Computed values

Q: What does VASP (PBE, rigid bands) give for the Br/Si₃/H slab under 2.5% compressive strain at an electron density of 2.2×10¹³ cm⁻²?
A: The Stark shift of the band gap is 28 meV, the V_G is 1.82 V and the capacitance-equivalent thickness (CET) is 1.43 nm.

Task: estimate the r²SCAN+rVV10 result for LiRe₂Al₂ (I4/mmm).
Answer: formation energy from the elements -0.25 eV atom⁻¹

Q: What does DFT (r2SCAN) give for Ta₃Nb₂As₄ (Cm)?
A: The total magnetic moment per atom is 0.00 Bohr magnetons per atom.

Q: What does DFT (r2SCAN) give for a (100)-oriented surface of Sr₂Pd₆Sb (C2/m)?
A: The surface energy σ is 1.03 J/m².

Task: estimate the r²SCAN+rVV10 result for CsSn₂I₅ (I4/mcm).
Answer: formation energy from the elements -0.86 eV atom⁻¹

Task: estimate the VASP (PBEsol with hybrid band edges) result for Mg-doped AlN (10^18 cm⁻³) grown at 1400 °C with an anion share of 1.
Answer: acceptor level E_A 1.22 eV

Task: estimate the DFT (r2SCAN) result for Zr₅CuSb₃ (P6₃/mcm).
Answer: volume per atom 20.8 Å3/atom

Task: estimate the DFT (r2SCAN) result for ZrGeO₄ (I4₁/amd).
Answer: calculated E_gap 5.12 eV

Q: What does HSE06 multiphonon capture (equal parabolas, linear coupling) plus radiative capture give for Sr-doped Al₈Ga₂₈N₃₆?
A: The log₁₀ of the hole capture rate constant is -8.23 cm³/s.

Task: estimate the DFT (r2SCAN) result for Ba3Tb8CdPd4O20 (I4).
Answer: volume per atom 13.9 Å3/atom

Task: estimate the r²SCAN+rVV10 result for EuPb2Sb2 (P-3m1) (face: (0 0 1)).
Answer: area-averaged γ of the equilibrium crystal shape (ECS) 0.37 J/m², percentage area of the main crystallographic form in the equilibrium habit 48 %, flatness of the minimum-surface-energy crystal shape 2.66, elongation of the crystal's equilibrium form 1, formation energy of a 5 nm nanoparticle -0.397 eV atom⁻¹ and {0001} Wulff area fraction 48 %

Task: estimate the DFT code (PBE) result for Ta Σ5(210) GB + 2B.
Answer: grain-boundary energy γ_GB -1.18 J/m², ΔE_seg -2.05 eV per solute and strengthening/embrittling energy (positive if embrittling) -1.10 eV per solute

Q: What does VASP (PBEsol) give for gallium-doped silicon grown at 900 °C with a dopant concentration of 10^19.83 cm⁻³?
A: The decimal logarithm of the hole number density per cubic centimetre is 19.83, the acceptor level E_A is 0.0362 eV, the log10 of the solubility limit in cm⁻³ is 19.88 and the supersaturation (μ − μ_sat) is -0.0148 eV.

Task: estimate the DFT (r2SCAN) result for Cu₆GaAl (P4/mmm).
Answer: volume per atom 12.1 Å3/atom

Q: What does DFT (PBE) give for a (211)-oriented surface of B2 LaAg?
A: The WF is 2.89 eV.

Task: estimate the HSE06+D3 result for ScOCl (P4/nmm).
Answer: formation energy from the elements -3.15 eV atom⁻¹
In experiments on ScOCl (Pmmn), the formation enthalpy is -957.3 kJ/mol (298 K).

Task: estimate the DFT (r2SCAN) result for a (105)-oriented surface of PdPt₄Si (I4/mcm).
Answer: surface energy σ 1.68 J/m²

Q: What does DFT (r2SCAN) give for CaIF (P4/nmm)?
A: The volume per atom is 25.0 Å3/atom.

Task: estimate the r²SCAN+rVV10 result for Li3TaS4 (I-42m).
Answer: volume per atom 20.9 Å3/atom

Task: estimate the DFT (r2SCAN) result for a (001)-oriented surface of SrSnWO₅ (Pnma).
Answer: surface energy σ 0.24 J/m²

Q: What does r²SCAN+rVV10 give for a (210)-oriented surface of Th₂Al₂C₃ (Pnnm)?
A: The surface energy σ is 1.75 J/m².

Task: estimate the r²SCAN+rVV10 result for CdSb₂O₆ (P2₁2₁2).
Answer: volume per atom 11.7 Å3/atom

Q: What does VASP (PBEsol) give for Nb-doped WS₂ (10^20.4 cm⁻³) grown at 950 °C with an anion share of 0.65 (remark: an upper limit)?
A: The log10 of the compensating charge density in cm⁻³ is 12.

Q: What does DFT (r2SCAN) give for LiSrF3 (Pm-3m)?
A: The calculated minimum direct band gap is 8.11 eV.